First-principles data

RPBE//rev-vdW-DF2 gives the reaction Si2H6* + F* → SiH3SiH2* + HF* on Mo(110) precovered with 10.7 F per nm² (1.12 nm² cell) (remark: not checked against measurements; the layer rearranges into a higher form than its reference, and a lower one may exist; an adsorbed state may be short-lived; it may split as it lands; the layer has a lower arrangement that the search missed) an energy of reaction with all species adsorbed separately of -1.02 eV.

rev-vdW-DF2 predicts that substrate-free 1L 2H-WSe2 containing an intralayer Mo interstitial (remark: the same atoms are lower as another defect; not checked against measurements) has a binding energy of the free neutral atom to the sheet (positive if bound) of 1.65 eV.

RPBE//rev-vdW-DF2 gives cyclic CCCH2CH2CCHCH2CH2 adsorbed on the Ir(211) surface (remark: the same calculation in rev-vdW-DF2 missed its lab check) a ΔE_form (ref. CH4(g) and H2(g)) of 8.32 eV.

HSE06 on r2SCAN geometries predicts that an O atom (bonded to 1 In, 1 Ga and 2 Zn; 3.20 Å from the defect) at an O vacancy holding one H (charge -1; as H on metal; the missing O was bonded to 1 In, 1 Ga and 1 Zn; nearest metals Ga at 2.1 Å, Zn at 2.3 Å, Zn at 3.1 Å, In at 3.4 Å and Zn at 3.5 Å) in amorphous In-Ga-Zn-O (In:Ga:Zn = 1:3:6) (remark: such values missed their lab check; a learned potential made the glass; it may ionize in a larger cell; metals trap two of the electrons, and in HSE06 such forms are almost never as stable as charge +1) has an oxygen-17 quadrupolar coupling C_Q of 4.28 MHz.

HSE06 predicts that a complex of Ti at the Si position and a N-site vacancy in beta-trisilicon tetranitride (charge -3, spin 1, on the N site with 3 Si at a mean 1.74 Å, about Cs symmetry, nucleus: Ti with 3 N at 2.02 to 2.11 Å and 2 Si at 2.48 Å, part of the defect and with the most spin) (remark: the ground state is unsure) has a Voronoi atomic spin population ρ of 1.297 electrons, a l = 0 projected spin population in the atom's PAW sphere of 0.012 electrons, an integrated p spin density inside the atomic PAW sphere of 0.039 electrons and a Nd↑ − Nd↓ in the atom's PAW sphere of 1.044 electrons.

CCSD(T)//ωB97X-D3(BJ) gives dissociative electron ionisation of an isolated WBr2 molecule into WBr⁺, atomic bromine and 2 outgoing electrons (remark: not checked against measurements) a thermochemical threshold Eth(0 K) of 11.65 eV.

ωB97M-V//ωB97X-D3(BJ) gives the gas-phase electron-impact dissociative ionization e + GeF(OH)2 → GeF(OH)⁺ + OH + 2e (remark: not checked against measurements) a thermochemical threshold Eth(0 K) of 12.47 eV.

RPA+rSE@PBEsol//r2SCAN+rVV10 predicts that HfCl4 adsorbed on the amorphous SiO2 surface carrying 4.1 OH per square nanometre (coverage 0.69 per nm², intact) (remark: not checked against measurements; distant slab atoms move, so it may depend on the cell's size; one small patch, and a learned potential made the glass; the surface is metastable, as it has a lower form) has an adsorption energy, defined as E(adsorbate/surface) − E(surface) − E(free adsorbate) of -1.35 eV.

optB88-vdW//rev-vdW-DF2 predicts that decomposition of surface-bound SiClN(CH3)2 to SiN(CH3)2* and Cl* on Ru/Si-terminated CsCl-type RuSi (110) (remark: the same calculation in rev-vdW-DF2 missed its lab check) has an Ea from the adsorbed reactant of 0.85 eV.

HSE06 gives Ta at the Si position in zinc-blende Si0.5Ge0.5 (an ordered alloy, in its lowest form at each charge) (remark: not checked against measurements) a ΔEf (q = -1, EF = E_VBM) at a hydrostatic volume change ΔV/V0 = -1.5% of 92 meV, a ΔEf (q = -1, EF = E_VBM) at a hydrostatic volume change ΔV/V0 = +1.5% of -90 meV, a strain-induced change in formation energy of the defect in charge state -1 with the Fermi level at the valence band maximum, most favourable orientation, (001) biaxial strain of -2% of 34 meV, a strain-induced change in formation energy of the defect in charge state -1 with the Fermi level at the valence band maximum, most favourable orientation, (001) biaxial strain of +2% of -346 meV, a formation enthalpy change of the defect in charge state -1 with uniaxial loading along [110] to -1% strain, preferred orientation, Fermi energy at the valence-band edge of -37 meV and a formation enthalpy change of the defect in charge state -1 with uniaxial loading along [110] to +1% strain, preferred orientation, Fermi energy at the valence-band edge of -82 meV.

rev-vdW-DF2 predicts that AlF2 adsorbed on W(110) (remark: this method missed its lab check) has a formation energy referenced to solid Al and gas-phase HF and H2 of -4.02 eV.

LAK + Boltzmann transport with a constant relaxation time predicts that Y3Rh3Ga8 (space group Immm) (r2SCAN structure, axes a < b < c) (remark: the same calculation in r2SCAN missed its lab check on Hall coefficients for a constant mean free path; the mean Hall coefficient's sign depends on the scattering that is assumed) has a 295 K ordinary Hall coeff. (low field, B along a, − for electrons, + for holes) of -8.18 ×10⁻¹⁰ m³/C, a low-field ordinary Hall constant at 295 K for a field applied along the b direction (positive if hole-like) of -0.675 ×10⁻¹⁰ m³/C, an ordinary weak-field Hall coefficient at 295 K with the field along the c axis (negative for electron-like carriers) of 0.199 ×10⁻¹⁰ m³/C and an orientationally averaged weak-field ordinary Hall coefficient at 295 K of -2.88 ×10⁻¹⁰ m³/C.

ωB97M-V//ωB97X-D3(BJ) gives gaseous VS⁻ (triplet, anion of: vanadium monosulfide) (remark: a ground state's spin is unsure; spin-contaminated) an electronic energy of the S = 2 state relative to the S = 1 state of 0.12 eV.

ωB97M-V//ωB97X-D3(BJ) predicts that the gas-phase DEA channel RhH(CO)2 + e⁻ → RhH(CO)⁻ + CO (remark: not checked against measurements) has a thermochemical threshold Eth(0 K) of 0.25 eV.

PBEsol gives the band of the antisymmetric deformation of SiH3 bonded to Si (2 modes per cell) at the reacting site after the step SiH3Cl(g) → SiH3* + Cl* (at two bonded surface atoms (bare Si and bare Si)) on otherwise hydrogen-covered silicon (110) face (1.3 nm² cell) (remark: the product may have lower forms) a harmonic vibrational frequency (intensity-weighted average) of 882 1/cm.

transition-state theory on r2SCAN+rVV10 predicts that the reaction Ru(EtCp)2 → C14H17Ru* + H* (by C-H scission; Ru(EtCp)2 = bis(ethylcyclopentadienyl)ruthenium) on bare WC(0001), ending in W (0.88 nm² cell, gas at 10 Pa) (remark: this method missed its lab check on sticking probabilities; crowded by its periodic images; the adsorbed molecule has a nearly broken bond) has a log10 of the net rate per site in s⁻¹ at 150 °C, ignoring competing reactions of 4.2, a log10 of the net rate per site in s⁻¹ at 250 °C, ignoring competing reactions of 4.1, a log10 of the net rate per site in s⁻¹ at 350 °C, ignoring competing reactions of 4.1 and a log10 of the net rate per site in s⁻¹ at 450 °C, ignoring competing reactions of 4.1.

HSE06 on r2SCAN+rVV10 geometries predicts that ZrO2 in the monoclinic P21/c phase with cation-site fractions of 6.25% Y and 6.25% Sc and a compensating O-site vacancy fraction of 3.12% (stress-free, one quasi-random Zr28Y2Sc2O62 cell) (remark: not checked against measurements; a more distorted form of the stress-free polar phase is lower) has a highest occupied level relative to that of the polar Pca2_1 phase, aligned at the anions of -0.07 eV and a conduction band minimum relative to that of the polar Pca21 phase (aligned at the anions) of 0.06 eV.

PBEsol predicts that Pt(110)-(1×2), with missing rows has an E_vac − EF of 5.49 eV.

rev-vdW-DF2 gives the reaction SiICH2CHCH2* → SiCH2CHCH2* + I* on Si-terminated NiSi2(111) (remark: this method missed its lab check) an Ea from the adsorbed reactant of 0.19 eV.

LC-ωPBE-D3(BJ)/SMD//B3LYP-D4 with no outer waters predicts that the aqueous conversion of [In(C5H5N)(H2O)5]³⁺ (octahedral, singlet, ligand bound by 1 ring N) to [In(C5H5N)(H2O)6]³⁺ (pentagonal bipyramidal, singlet, ligand bound by 1 ring N) (balanced by liquid water; ligand, in any protonation state: pyridine) (remark: not checked against measurements) has a ΔG°(25 °C) of 25.9 kJ/mol.

DD-RSH-CAM predicts that interstitial Co in zinc-blende InP (space group F-43m) (remark: a lower state may be missing; this method missed its lab check on levels) has an E_ZPL (hole capture, initial charge +1) of 1.21 eV, a relaxation energy E_rel (hole capture, initial charge +1) of 0.32 eV, a mean energy of the phonons coupled to hole capture by a centre of charge +1 of 26 meV, a lower bound on the Huang–Rhys factor S for hole capture in charge state +1 of 12.2, a classical hole capture barrier (q = +1) of 0.62 eV and an emission maximum assuming radiative hole capture by a center of charge +1 of 0.89 eV.

r2SCAN gives an O atom (neighbours Ga at 1.81 Å (which has 4 O), Zn at 1.90 Å (4 O), Zn at 1.97 Å (5 O); 2.46 Å from the defect) at an O vacancy holding two H (charge +1; as unbonded H and H on metal; the missing O was bonded to 3 Ga; nearest metals Ga at 1.7 Å, Ga at 2.1 Å, Ga at 2.5 Å, Ga at 3.0 Å and Ga at 3.4 Å) in a-GaZnO (Ga:Zn = 5:1) (remark: a learned potential made the glass; this form is never the stable one in HSE06) a site-projected s spin magnetisation (PAW sphere) of 0.003 electrons and a p component of the local spin magnetization in the PAW sphere of 0.053 electrons.

DD-r2SCAN gives Te at the O position in monoclinic hafnium(IV) oxide (on the O site with 4 Hf neighbours at a mean 2.20 Å, net spin 1 μB at charge +5 and 0 μB at charge +4, in a metastable form at charge +4) (remark: it has rearranged away from the named sites; one charge is never the lowest (negative U); an unsure charge correction; the host also self-traps holes; such values missed their lab check) a vertical emission energy for radiative hole capture at charge state +4 of 0.65 eV and a vertical hole photoionization energy of the defect in charge state +5 of 2.54 eV.

RPBE on rescaled r2SCAN geometries predicts that an isolated 0.24 nm thick (111) slab of cubic gold (Au) (space group Fm-3m) (1 atomic layer, 300 K, current along [10-1]) (remark: not checked against measurements) has a conductance per unit width in the ballistic limit of 3.05 G₀/nm, a ballistic conductance per unit area of 0.975 ×10¹⁵ S/m², a ballistic conductance per unit area relative to bulk of 1.12 and a σ/σ_bulk (same constant τ) of 1.28.